First-principles data

optB88-vdW gives Ir$_2$TaZr(110) (P4/mmm, tetragonal) (8.4-Å-thick slab) (remark: doubtful: it includes the strain energy of another functional's geometry) a specific surface energy of 2.53 J m⁻². r²SCAN gives Zr incorporated on the Ta sublattice in MoW$_2$Ta$_2$N$_5$ (P$\bar{6}$m2, hexagonal) (site fraction 1/8) (remark: doubtful: the cells may differ in a second way, such as a distortion that only some of them made, so their differences needn't come from the stated change) a c-axis length of 14.49 Å and a relative variation of the volume per atom of 1.055 %. r²SCAN+rVV10 gives Pt$_4$NiCo$_3$Se$_{16}$ (P1, triclinic) a volume of 19.2 Å³ per atom. r²SCAN gives W$_5$V$_2$ (C2/m, monoclinic) a lattice parameter a of 9.846 Å, a lattice parameter b of 3.115 Å, a c-axis length of 6.959 Å, a density of 16.05 g/cm3, a mean nearest-neighbor separation of 2.685 Å and a lattice angle β of the conventional cell of 98.08 degrees. HSE06 gives Nb incorporated on the W sublattice in GaWSrO$_5$ (C2/c, monoclinic) (site fraction 1/4) a density of electronic states g(E) within roughly 0.4 eV on either side of the Fermi level of 0.185 states/eV per atom. PET-MAD-S 1.6 (machine-learned potential) gives PbCs$_2$F$_2$Cl$_2$ (I4/mmm, tetragonal) an enthalpy of formation of -2.40 eV atom⁻¹. LDA predicts that Al incorporated on the B sublattice in Mo$_2$TaB$_2$ (P4/mbm, tetragonal) (site fraction 1/12) has a density of electronic states g(E) within roughly 0.4 eV on either side of the Fermi level of 0.451 states/eV per atom. optB88-vdW predicts that Ti$_4$N$_5$ (I4/m, tetragonal) (remark: doubtful: it includes the strain energy of another functional's geometry) has an enthalpy of formation of -1.96 eV atom⁻¹. HSE06+D3(BJ) gives Te incorporated on the Se sublattice (site 1 of 2) in NbSe$_2$Br$_2$ (C2/m, monoclinic) (site fraction 1/20) a calculated max. energy gap near E$_F$ of 1.665 eV and a calculated electronic gap between occupied and empty levels of 1.665 eV. PET-OMAD-S+D3(BJ) (machine-learned potential) predicts that the (110) surface of ZnCN2 (I-42d) (12.4 Å film) has a specific surface energy of 0.50 J m⁻². r²SCAN predicts that Ta incorporated on the Nb sublattice (site 1 of 2) in NbHfN$_2$ (P$\bar{6}$m2, hexagonal) (site fraction 1/12) has a lattice parameter a of 3.053 Å, a c-axis length of 16.53 Å, an average of the 6 shortest interatomic distances from the doping site of 2.208 Å and a relative variation of the volume per atom of -0.047 %. PET-OMAD-S (machine-learned potential) gives InCuAuHf(110) (F$\bar{4}$3m, cubic) (6.9-Å-thick slab) a specific surface energy of 1.23 J m⁻². HSE06 predicts that a neutral In vacancy defect (site 1 of 2) in SnIn$_2$CaO$_6$ (R3, rhombohedral) (supercell size: 30 atoms, reference: pure elements) (remark: doubtful: it includes the strain energy of another functional's geometry) has an energy of formation of 8.81 eV. r²SCAN gives BiNiLa(110) (F$\bar{4}$3m, cubic) (11.7-Å-thick slab) a mean nearest-neighbor separation of 2.692 Å, a height difference between the highest and lowest nuclei in the film of 9.732 Å and a shortest interatomic distance d$_{min}$ of 2.518 Å. r²SCAN predicts that Fe$_6$ScGe$_4$ (R$\bar{3}$m, rhombohedral) (remark: not the ground state) has a net magnetic moment μ of 1.43 Bohr magnetons per atom. PBEsol gives PbMn2Cl6 (P-31m) an elastic stiffness constant C$_{44}$ of 17.99 GPa, a maximum local spin moment of 4.423 μ_B, a Poisson's ratio ν$_H$ in the Hill approximation of 0.343, a longitudinal acoustic velocity (polycrystalline average) of 3.816 km s⁻¹, a shear sound speed (polycrystalline) of 1.863 km s⁻¹ and a Debye temperature derived from elastic moduli of 213.9 K. WC gives HgCs$_2$F$_4$(001) (I4/mmm, tetragonal) (21.4-Å-thick slab) (remark: doubtful: it includes the strain energy of another functional's geometry) a specific surface energy of 0.17 J m⁻². HSE06 predicts that AuNaC$_2$(110) (P4/mmm, tetragonal) (7.9-Å-thick slab) has a calculated electronic band gap of 2.50 eV. r²SCAN gives aluminum orthoniobate(010) (C2/c, monoclinic) (5.0-Å-thick slab) a specific surface energy of 1.62 J m⁻². r²SCAN gives Hf incorporated on the Mo sublattice in ordered W$_{0.5}$Mo$_{0.5}$Si (P4mm, tetragonal) (site fraction 1/8) a ΔE$_{sub}$ of 0.61 eV. WC gives Ti$_6$ZrGe$_4$(0001) (R$\bar{3}$m, rhombohedral) (14.0-Å-thick slab) a calculated electronic band gap of 0.00 eV. r²SCAN gives a neutral Te vacancy (site 6 of 8) in BeCd2Zn5Te8 (R3m) (48-atom cell, from the pure elements) an energy of formation of 3.44 eV. r²SCAN predicts that a thin film exposing the (001) face of ordered LaP$_{0.8}$As$_{0.2}$ (roughly 11 Å in thickness, a {110} face of the cubic parent, outermost lanthanum substituted with cerium) has a net magnetic moment μ of 0.20 Bohr magnetons per atom. HSE06 gives Zn incorporated on the Al sublattice in Al$_2$Cs$_2$P$_2$O$_9$ (P$\bar{1}$, triclinic) (site fraction 1/4) a calculated max. energy gap near E$_F$ of 4.486 eV, a calculated electronic gap between occupied and empty levels of 1.619 eV, a total magnetic moment per cell of 1 μ_B and a maximum local spin moment of 0.785 μ_B.